Simulation summary

[r2SCAN+rVV10] anatase TiO₂(001) with a terminal hydroxyl coverage of 4.7 OH/nm², reaction O-Ti(OMe)3* + H2O → O-Ti(OH)(OMe)2* + MeOH (co-reactant's ligand exchange; following O-H* + Ti(OMe)4 → O-Ti(OMe)3* + MeOH; the grafted Ti is bonded to one O and one OH of the surface), periodic surface cell, 1.28 nm² (remark: this method missed its lab check on barriers; a higher saddle may lie on the way; the barrier may be largely the molecule's release from another site; the saddle covers only a later part of the step; the saddle covers only part of the step): reverse barrier from the adsorbed products = 0.01 eV
[DFT-r2SCAN] •Si≡O3 defect near the interface of SiO₂ on Si-strained Si₀.₇₅Ge₀.₂₅(001), 3.6 Å into the amorphous SiO2 from interface 2, total charge 0, reaction: Si-H + NH3 → Si-NH2 + H2 (remark: one path at one site in one model; the products have a lower arrangement; not checked against measurements): backward barrier = 1.69 eV
[RPBE//r2SCAN+rVV10] α-cristobalite SiO₂(101) surface with a single-silanol density of 4.9 nm⁻², reaction O-MoCl4* + H2O2 → O-MoCl3(OOH)* + HCl (co-reactant's ligand exchange; following O-H* + MoCl5 → O-MoCl4* + HCl; the grafted Mo is bonded to one O of the surface), periodic surface cell, 1.63 nm² (remark: r2SCAN+rVV10 missed its lab check on barriers; a lower path may exist; other bonds change too; the saddle may be that of another motion): reverse barrier from the adsorbed products = 0.16 eV, ΔE‡_overall, largest rise from any state to a subsequent one, desorption step included = 0.72 eV
[RPBE//r2SCAN+rVV10] amorphous Si3N4 with 4.3 NH2 and 4.3 NH per nm², etch step (*N)2(*NH)SiF + HF(g) + HF(g) → (*N)2SiF2 + *NH2 + HF(g) (HF breaking the Si-N back bond (to *NH), with a second HF as the proton's relay), at the Si that starts bonded to F at 1.61, N at 1.70, N at 1.78 and N at 1.82 Å, whose 1.70 Å bond breaks, 1.16 nm² cell (remark: r2SCAN+rVV10 missed its lab check on barriers; a higher saddle may lie on the way; its edge-sharing tetrahedra may be unusually reactive; one patch of a glass that a learned potential made; one site of one small amorphous model; the path runs on past a lower adduct; the saddle covers only a later part of the step; the saddle covers only part of the step; the surface is metastable, as it has a lower form): reverse activation energy from an intermediate = 0.34 eV
[HSE06-D3(BJ)//r2SCAN+rVV10] hydroxyl-covered β-phase Ga₂O₃(010), terminal OH 5.8 nm⁻², bridging OH 5.8 nm⁻², etch step *Ga + *OH + HF(g) + H2O(g) → *Ga-F + H2O(g) + H2O(g) (HF turning OH into H2O, with H2O as the proton's relay), supercell cross-section 1.37 nm² (remark: not checked against measurements; a barrierless path may exist; a higher saddle may lie on the way; the saddle covers only a later part of the step; the saddle covers only part of the step): reverse barrier from the adsorbed products = 0.13 eV
[DFT-r2SCAN] AsGaIn≡As• defect near the interface of Al₂O₃ on As-ended In₀.₅Ga₀.₅As(001), 1.3 Å into the In0.5Ga0.5As from interface 1, the upper As-terminated (001) face of In0.5Ga0.5As against Al2O3, total charge 0, reaction: among the atoms of As• + HCl, a step that breaks Al-O and Cl-H and forms As-H, Al-Cl, O-Al, O-Al, Al-O and Al-Cl (remark: one path at one site in one model; a more direct path may be much lower; may include a change elsewhere in the stack; not checked against measurements): backward barrier = 2.12 eV
[DFT-r2SCAN] regular germanium-germanium bond near the interface of GeO₂ with (001) germanium (structural model 2), 0.0 Å into the Ge from interface 1, total charge 0, reaction: Ge-Ge + HF → Ge-F + H-Ge (remark: one path at one site in one model; may include a change elsewhere in the stack; the products have a lower arrangement; not checked against measurements): backward barrier = 1.15 eV, reaction energy = 0.68 eV
[HSE06-D3(BJ)//r2SCAN+rVV10] otherwise clean GaN(10-10), reaction Ga(CH3)3(g) + NH2* → NH(Ga(CH3)2)* + CH4(g) (exchange with a surface group; the two bonds swap partners) at a surface Ga atom, a neighbouring N bears H, 1.32 nm² cell (remark: not checked against measurements; a higher saddle may lie on the way; the saddle covers only a later part of the step; the saddle covers only part of the step): reverse barrier from the adsorbed products = 0.35 eV